Ni4SiGe3 (space group Cm) (-0.8% uniaxial strain along [100]) was studied in GGA-PBEsol, where its volume per atom equals 12.8 A^3/atom.

Within GGA-PBEsol, In6P5As (space group C222) (+1% biaxial strain in the (001) plane) is found to have a strain energy of 1.266 meV/atom and an average in-plane stress (tensile positive) of 0.845 GPa.

A 2D sheet of WTaS4 (on the lattice of WVS4) was studied in GGA-PBE, where its nearest-neighbor distance averaged over all atoms equals 2.422 Å, its out-of-plane distance between the outermost atoms equals 3.197 Å and its mean distance between the tantalum site and the 6 closest atoms equals 2.447 Å.

Within PBE+D3(BJ), ordered In0.5Ga0.5Se (space group P-6m2, no. 187) (on the lattice of InGaS2) is found to have a G_VRH of 25.24 GPa, a polycrystalline Young's modulus (Hill) of 65.94 GPa, an elastic stiffness coefficient c11 of 102.7 GPa, an elastic stiffness coefficient c12 of 42.57 GPa and an elastic stiffness coefficient c13 of 31.02 GPa.